Computed values

orthorhombic V2O5(001) slab (Pmmn, No. 59)
functional: r2SCAN meta-GGA
surface energy: 0.13 J/m²

Ti5CS4 (R-3m), (01-12) surface
functional: r2SCAN meta-GGA
surface energy: 1.60 J/m²

TaMo8Fe (P4/m), (312) surface
functional: r2SCAN meta-GGA
surface energy: 3.09 J/m²

monoclinic In8Ba8O19(130) slab (Cm, No. 8)
functional: r2SCAN meta-GGA
remark: may be polar
surface energy: 1.02 J/m²

LaLu2Si6N11 (P4bm), (110) surface
functional: r2SCAN meta-GGA
surface energy: 2.22 J/m²

RuPt (P-6m2), (10-11) surface
functional: DFT (PBEsol)
surface energy: 2.37 J/m²

monoclinic ScSbTe3(22-1) slab (C2/c, No. 15)
functional: r2SCAN+rVV10
surface energy: 0.36 J/m²

hexagonal SnNb2B(10-10) slab (P63/mmc, No. 194)
functional: DFT (PBEsol)
surface energy: 2.03 J/m²

orthorhombic HfBa2Te2Se2(111) slab (Pbam, No. 55)
functional: r2SCAN+rVV10
surface energy: 0.56 J/m²

1T-MoS2(01-11) slab (P-3m1, No. 164)
functional: r2SCAN+rVV10
remark: perhaps lowered by a distortion
surface energy: 0.30 J/m²

RbHg2GaO4 (P42/n), (100) surface
functional: r2SCAN meta-GGA
remark: perhaps lowered by a distortion
surface energy: 0.24 J/m²

cubic NF3(201) slab (Fd-3, No. 203)
functional: r2SCAN+rVV10
surface energy: 0.03 J/m²

monoclinic Ca2OCl2(100) slab (P21/c, No. 14)
functional: r2SCAN meta-GGA
surface energy: 0.31 J/m²

Nd2ScInO6 (P31m), (2-1-11) surface
functional: r2SCAN+rVV10
remark: may be polar
surface energy: 1.52 J/m²

monoclinic CoAsTe(100) slab (P21/c, No. 14), spin-paired calculation
functional: r2SCAN+rVV10
surface energy: 0.75 J/m²

monoclinic Pt3P3S3Cl(310) slab (Cc, No. 9)
functional: r2SCAN meta-GGA
surface energy: 0.84 J/m²